Computed values

Within LAK on r2SCAN geometries, an O atom (bonded to 2 Ga and 1 Zn; 2.64 Å from the defect) at an O vacancy (charge 0; the missing O was bonded to 2 Ga and 1 Zn; nearest metals Zn at 1.5 Å, Ga at 1.6 Å, Ga at 1.8 Å, Ga at 3.1 Å and Ga at 3.3 Å) in amorphous Ga-Zn oxide (Ga:Zn = 2:1) (remark: such values missed their lab check; a learned potential made the glass) is found to have an oxygen-17 quadrupolar coupling C_Q of -5.26 MHz.
Within LAK on r2SCAN geometries, an O atom (bonded to 3 Ga at 1.85 to 1.95 Å) in Ga2O3 (amorphous) (defect-free, quenched sample 5) (remark: such values missed their lab check; a learned potential made the glass) is found to have an oxygen-17 quadrupolar coupling C_Q of 4.65 MHz.